compound  space group  case  measured  theory  remark  IP [eV]
(010)-oriented HgBa2AsSb surface  P2_1/m, no. 11  9.4 Å film  -  PBEsol  -  3.84
MgCN2  R-3m  (11-20) surface, 4.9 Å film  -  SCAN  -  5.31
(11-20)-oriented ordered Hg0.5Zn0.5O surface  R-3m, no. 166  6.4 Å film  -  PBEsol  -  5.78
(010)-oriented CdPb2Se2Te surface  Immm, no. 71  12.1 Å film  -  r2SCAN+rVV10+SOC  -  4.46
MgSO4 (anhydrous magnesium sulfate)  I4_1/amd, no. 141  (100)-oriented surface, 9.9 Å film  -  LDA  -  7.97
Cu2O (red copper oxide)  Cmcm, no. 63  (100)-oriented surface, 7.4 Å film  Cu2O (Pn-3m): ionisation energy = 5.15 eV (photoemission threshold)  HSE06  -  6.00
ordered GaSe0.75S0.25  Cm, no. 8  two-dimensional crystal, 1 layer  -  r2SCAN+D3(BJ)  doubtful  6.18
CaAl2Te4  -  (100) film, about 12 Å thick (on the ordered crystal's own axes)  -  LDA  -  5.76
(001)-oriented Hg2CdSeO6 surface  P-1, no. 2  13.9 Å film  -  PBEsol  -  7.36
Li4CuNCl2  Immm  (010) surface, 14.7 Å film  -  LDA  doubtful: the smearing may have much effect on the result  1.60
(11-20)-oriented Zn2Cd2MgSe5 surface  R3m, no. 160  4.1 Å film  -  r2SCAN  -  6.13
HfSn3S4Se4  Cm  sheet, 2 layers  -  r2SCAN+rVV10+SOC  -  6.44
CdAt2  R-3m, no. 166  two-dimensional crystal, 1 layer  -  HSE06+D3  -  6.37
ZrW2O8 (zirconium tungstate)  -  As(O) center (1-fold site) in a sheet, 1 in 24  -  HSE12s  doubtful  7.14
(11-20)-oriented rhombohedral perovskite praseodymium orthoaluminate surface  -  5.3 Å film  -  r2SCAN  -  4.39
Sn2HfS2Se4  C2/m, no. 12  two-dimensional crystal, 2 layers  -  LDA  -  5.96
In4P3As  P3m1  (11-20) surface, 4.2 Å film  -  PBEsol  -  5.52
(10-10)-oriented 2H delafossite copper aluminum dioxide surface  -  7.4 Å film  -  PBEsol  -  4.85
NbSeSI2  P-1, no. 2  two-dimensional crystal, 1 layer  -  rVV10  -  5.33
(110)-oriented Ag3BaSb2 surface  C2/m, no. 12  4.4 Å film  -  r2SCAN+SOC  -  3.25
(11-20)-oriented SnPb2Mg2S5 surface  R3m, no. 160  5.9 Å film  -  HSE06  -  4.91
(11-20)-oriented AlYCO surface  P6_3mc, no. 186  3.4 Å film  -  PBEsol  -  3.67
Fr4HfTe4  I-42m  (110) surface, 16.4 Å film  -  PBEsol  -  4.01
CaZrO3 (calcium zirconium trioxide)  R-3, no. 148  (10-11)-oriented surface, 9.2 Å film  -  HSE06  -  6.13